Computed values

Formula & Space group & Functional & Electronic density of states near the Fermi level (within about 0.2 eV) [states/eV per atom] & Mean Fermi velocity ⟨v$_F$⟩ [10⁵ m/s] & Drude plasma energy ħω_p averaged over directions [eV] & Free-carrier plasma energy in the ab plane [eV] & Drude plasma energy ħω_p along the c axis [eV] & ⟨ρλ⟩ (orientational average) [10⁻¹⁶ Ω m²] \\
\hline
Ir1 Pd1 & P$\bar{6}$m2 & DFT-LDA & 1.633 & 2.982 & 6.629 & 6.610 & 6.667 & 5.231 \\